DFT results

Bi4Sb2Te4S5, free-standing 2D crystal by DFT-PBEsol -> energy of mixing from Bi4Sb2Te9 and Bi4Sb2S9 as such sheets 36.52 meV/atom
Bi4Sb2Te3S6, free-standing 2D crystal by PET-OMAD-S (machine-learned potential) -> energy of mixing from Bi4Sb2Te9 and Bi4Sb2S9 as such sheets 31.64 meV/atom